First-principles data

We ran HSE06 on a pair made of Sr incorporated on the Hf sublattice and N incorporated on the O sublattice in monoclinic hafnium oxide (charge +2, spin 1/2, on the O site with 3 Hf at a mean 2.08 Å, about C1 symmetry, nucleus: Hf with 7 O at 2.03 to 2.36 Å, 3.24 Å from the atom with the most spin) (remark: the isotropic part lacks core polarization) and found that its principal ¹⁷⁷Hf hyperfine value (smallest in size) is 15.2 MHz, its principal ¹⁷⁷Hf hyperfine value (middle in size) is 15.3 MHz and its principal ¹⁷⁷Hf hyperfine value (largest in size) is 20.7 MHz.
We ran PBEsol on the band of the Mo-O stretch of O bonded to Mo and Zr (the higher in wavenumber of 2 such; one mode per cell) at the reacting site after the step MoO2Cl2 → MoO2Cl* + Cl* on ZrO₂(1̄11) (monoclinic, clean surface) (cell area 1.3 nm²) (remark: not checked against measurements; the product may have lower forms; rough, from few k-points) and found that its infrared intensity (per cell, summed over both in-plane directions) is 300 km/mol.
When the dissociation of adsorbed SiH₃N(CH₃)₂ into adsorbed SiH₂N(CH₃)₂ and H on the F-covered, Si-terminated TaSi₂(101̄2) surface (15.7 F nm⁻²) (surface cell area 1.53 nm²) is calculated with optB88-vdW//rev-vdW-DF2 (remark: the same calculation in rev-vdW-DF2 missed its lab check on clean surfaces' barriers; the layer has a lower arrangement that the search missed; the barrier may be too high, as the path starts above the reactants' lowest state; the surface itself rearranges; counts from the reactant's rearranged layer; the top may be too high, as its layer is in a higher form than the reactant's; the search may have missed a lower arrangement of the layer; may include a further rebuilding of the surface; it binds differently on the clean surface), the energy of the transition state less that on the clean surface, both relative to the gas is 1.37 eV.
We ran transition-state theory with Eckart tunneling on CCSD(T)//ωB97X-D3(BJ) on Ga(CH₃)₃ + (CH₃)₂NNH₂ → Ga(CH₃N(CH₃)NH)(CH₃)₂ + CH₄ (protonolysis, gas phase) (remark: the same calculation in ωB97M-V missed its lab check on rates; its basis overbinds saddles with such heavy atoms, so the barrier is probably too low) and found that its log10 of the rate constant in cm³ molecule⁻¹ s⁻¹ (100 °C, high-pressure limit) is -22.5, its log10 of the rate constant in cm³ molecule⁻¹ s⁻¹ (200 °C, high-pressure limit) is -21.1, its log10 of the rate constant in cm³ molecule⁻¹ s⁻¹ (300 °C, high-pressure limit) is -20.0 and its log10 of the rate constant in cm³ molecule⁻¹ s⁻¹ (400 °C, high-pressure limit) is -19.2.
When a free-standing 2.2 nm thick (110) film of Os₂Al₃ (I4/mmm, no. 139) (10-layer slab at 300 K, current in the [11̄1̄] direction) is calculated with PBEsol on rescaled r2SCAN geometries (remark: not checked against measurements), the ballistic conductance per width is 8.96 G₀/nm, the ballistic conductance per cross-sectional area is 0.316 ×10¹⁵ S/m², the ratio to the bulk's ballistic conductance per area is 1.02 and the ratio to the bulk's conductivity (at the same constant relaxation time) is 0.667.
When a free-standing 0.92 nm diameter [100] nanowire of Ru2Al3 (I4/mmm) (15 atoms per repeat, as Al9Ru6, 300 K, current along the wire) is calculated with PBEsol + non-self-consistent spin-orbit coupling on rescaled r2SCAN geometries (remark: not checked against measurements), the ballistic conductance is 6.22 G₀, the ballistic conductance per cross-sectional area is 0.733 ×10¹⁵ S/m², the ratio to the bulk's ballistic conductance per area is 1.49 and the ratio to the bulk's conductivity (at the same constant relaxation time) is 1.12.
When the etch step (*N)2(*NH)Ge(NH2) + HCl(g) → (*N)2(*NH)GeCl + NH3(g) (HCl replacing NH2; Ge in place of the reacting Si atom) on β-phase Si₃N₄ (0001) surface functionalized with NH₂ at 6.0 groups/nm² and NH at 6.0 groups/nm² (1.50 nm² surface cell) is calculated with transition-state theory on HSE06-D3(BJ)//r2SCAN+rVV10 with a CCSD(T) cluster correction (remark: r2SCAN+rVV10 missed its lab check on barriers; a higher saddle may lie on the way; a proton is already shared or passed in the adsorbed state; the saddle covers only a later part of the step), the log10 of the rate constant of crossing the barrier in s⁻¹ (from the adsorbed state, 25 °C) is -11.3, the log10 of the rate constant of crossing the barrier in s⁻¹ (from the adsorbed state, 250 °C) is -0.9 and the log10 of the rate constant of crossing the barrier in s⁻¹ (from the adsorbed state, 600 °C) is 4.7.
We ran r2SCAN on a single interstitial Sr atom in a-Ta₂O₅ (Fermi level in the centre of the gap) (remark: not checked against measurements; a learned potential made the glass) and found that its most stable charge state is 2 e.
When the splitting of SiH₃N(CH₃)₂* into N(CH₃)₂* and SiH₃* on the silicon-terminated (110) face of Mo₃Si already carrying 7.4 adsorbed bromine atoms per square nanometer (surface cell area 1.35 nm²) is calculated with rev-vdW-DF2 (remark: this method missed its lab check on clean surfaces' barriers; it binds differently on the clean surface), the energy of the transition state less that on the clean surface, both relative to the gas is 3.50 eV.
We ran dielectric-dependent range-separated hybrid r2SCAN on Nb_N in free-standing monolayer h-BN (remark: the same atoms are lower as another defect; such values missed their lab check) and found that its transition level above valence band (+1/0) is 2.97 eV, its transition level relative to the vacuum level (+1/0) is -4.88 eV, its transition level above valence band (0/-1) is 5.61 eV and its transition level relative to the vacuum level (0/-1) is -2.24 eV.
When an O atom (neighbours Ga at 1.88 Å (which has 4 O), Ga at 1.90 Å (4 O), Ga at 1.91 Å (4 O); 2.08 Å from the defect) at an O vacancy (charge +2; the missing O was bonded to 3 Ga; nearest metals Ga at 2.0 Å, Ga at 2.1 Å, Ga at 2.2 Å, In at 3.2 Å and Ga at 3.7 Å) in a-InGaO (In:Ga = 1:2) is calculated with LAK ΔSCF on r2SCAN geometries (remark: not checked against measurements; a learned potential made the glass; includes a lasting rearrangement of the glass; without the cell's charged background, about 0.2 eV higher per unit of positive charge), the core-level O 1s binding-energy shift (relative to its element's mean in the defect-free film) is 1.18 eV.
When a pair made of Fe incorporated on the Ga sublattice and B incorporated on the Ga sublattice in hexagonal gallium nitride (charge -1, spin 2, about C1 symmetry, nucleus: N with 3 Ga at 1.91 Å and 1 Fe at 2.06 Å, 2.06 Å from the atom with the most spin) is calculated with HSE06, the principal ¹⁴N hyperfine value (smallest in size) is 2.40 MHz, the principal ¹⁴N hyperfine value (middle in size) is 2.79 MHz, the principal ¹⁴N hyperfine value (largest in size) is 4.35 MHz and the core-polarization part of the isotropic ¹⁴N hyperfine coupling is -0.46 MHz.